DFT results

formula; space group; method; remark; ΔE_f [eV/atom]
Be2Si2P3Bi; C2; DFT-r2SCAN; -; -0.2
CsKCd2AsP; C2/m; DFT-PBEsol; -; -0.4
LaMo2Sn2C; P4/mmm; DFT-HSE06; -; -0.2
TaNbPd; P4/nmm; DFT-PBEsol; -; -0.3
tetragonal Ag3Y2; I4/mmm; DFT (LDA); -; -0.3
LiCu2VSe4; P-42m; PET-OMAD-S (machine-learned potential); -; -0.6
SrO4; C2/c; DFT-r2SCAN; -; -1.1
ScIrGa2; Cmcm; DFT-HSE06; -; -0.8
rhombohedral ordered In0.6Al0.4As0.4Sb0.6; R3m; DFT-PBEsol; -; -0.1
hexagonal Al3Zn2IrY3; P-62m; SCAN; doubtful: it includes the strain energy of another functional's geometry; -0.8
rhombohedral GaRe2C; R3m; RPA@r²SCAN; -; 0.3
orthorhombic AlHfSi; Fdd2; DFT-r2SCAN; -; -0.3
rhombohedral InNa2SbI6; R3; DFT (LDA); -; -1.2
rhombohedral ordered MgS0.8Se0.2; R3m; optB88-vdW; doubtful: it includes the strain energy of another functional's geometry; -1.6
orthorhombic Ni3V2O8 (nickel orthovanadate); Cmce; r²SCAN+rVV10; -; -2.0
rhombohedral ordered Cd0.4Hg0.4Zn0.2S; R3m; rMS-RPBEl; doubtful: it includes the strain energy of another functional's geometry; -0.4